Task: estimate the r2SCAN+rVV10 result for the (0001) surface of HfSBr [R3m, no. 160].
Answer: surface energy γ 0.18 J m⁻²

Task: estimate the r2SCAN meta-GGA result for the (100) surface of ScGe3 [Pm-3m].
Answer: surface energy γ 0.44 J m⁻²

Task: estimate the r2SCAN+rVV10 result for the (20-1) surface of Al2Be3GeSe4 [C2, no. 5].
Answer: surface energy γ 0.73 J m⁻²

Task: estimate the r2SCAN+rVV10 result for the (001) surface of TiAlNd2O5N [P2_1/m, no. 11].
Answer: surface energy γ 1.77 J m⁻²

Task: estimate the r2SCAN meta-GGA result for the (100) surface of Al2In4AgLi5Te12 [C2, no. 5].
Answer: surface energy γ 0.55 J m⁻²

Q: What does r2SCAN meta-GGA give for the (20-1) surface of manganese aluminum germanide (Mn3Al4Ge2) [C2, no. 5] (remark: perhaps lowered by a distortion)?
A: The surface energy γ is 1.17 J m⁻².

Q: What does r2SCAN meta-GGA give for the (130) surface of zirconium copper oxide (Zr3CuO) [Cmcm, no. 63]?
A: The surface energy γ is 1.67 J m⁻².

Q: What does r2SCAN meta-GGA give for the (2-1-19) surface of WSi12As6 [R-3, no. 148] (remark: perhaps lowered by a distortion)?
A: The surface energy γ is 0.49 J m⁻².

Task: estimate the r2SCAN+rVV10 result for the (11-23) surface of sodium copper sulfide (NaCuS) [R3m, no. 160].
Answer: surface energy γ 0.41 J m⁻²

Task: estimate the r2SCAN meta-GGA result for the (10-10) surface of hafnium zinc nitride (Hf2ZnN) [P6_3/mmc, no. 194].
Answer: surface energy γ 1.66 J m⁻²

Q: What does r2SCAN meta-GGA give for the (0001) surface of chromium technetium carbide (CrTc2C2) [P6_3/mmc, no. 194] (spin polarization neglected)?
A: The surface energy γ is 3.24 J m⁻².

Q: What does r2SCAN meta-GGA give for the (102) surface of Al2HgSiAs4 [I-42m, no. 121]?
A: The surface energy γ is 0.70 J m⁻².

Q: What does r2SCAN meta-GGA give for the (11-22) surface of LaGeSbO6 [P312]?
A: The surface energy γ is 1.16 J m⁻².

Q: What does r2SCAN+rVV10 give for the (201) surface of CdCs2GeTe4 [C2/c, no. 15] (remark: perhaps lowered by a distortion)?
A: The surface energy γ is 0.27 J m⁻².

Task: estimate the r2SCAN meta-GGA result for the (0001) surface of platinum aluminum oxide (Pt7Al3O6) [P3m1, no. 156].
Answer: surface energy γ 1.19 J m⁻²

Q: What does r2SCAN meta-GGA give for the (010) surface of cobalt titanium oxide (Co3TiO8) [P2_1/c, no. 14]?
A: The surface energy γ is 1.28 J m⁻².

Task: estimate the r2SCAN meta-GGA result for the (01-15) surface of SnPb2GeTe4 [R3m, no. 160].
Answer: surface energy γ 0.25 J m⁻²

Task: estimate the r2SCAN+rVV10 result for the (211) surface of FeSeS [P2_13, no. 198] (spin polarization neglected) (remark: may be polar).
Answer: surface energy γ 1.52 J m⁻²

Task: estimate the r2SCAN+rVV10 result for the (001) surface of Be2SiAs2Te [I-4m2, no. 119].
Answer: surface energy γ 1.08 J m⁻²

Q: What does r2SCAN+rVV10 give for the (010) surface of Al4AgNaK2S8 [P2_12_12_1, no. 19] (remark: perhaps lowered by a distortion)?
A: The surface energy γ is 0.67 J m⁻².

Task: estimate the r2SCAN+rVV10 result for the (100) surface of Sb4O4BrF3 [Pc, no. 7].
Answer: surface energy γ 0.14 J m⁻²

Q: What does r2SCAN+rVV10 give for the (10-2) surface of Mo2LiNaO2Br2F8 [P-1, no. 2]?
A: The surface energy γ is 0.20 J m⁻².

Task: estimate the r2SCAN meta-GGA result for the (112) surface of D022-Ga3Ti.
Answer: surface energy γ 1.34 J m⁻²

Task: estimate the r2SCAN meta-GGA result for the (101) surface of rhodium palladium indium germanide (Rh2PdIn3Ge4) [I4/mmm, no. 139].
Answer: surface energy γ 0.96 J m⁻²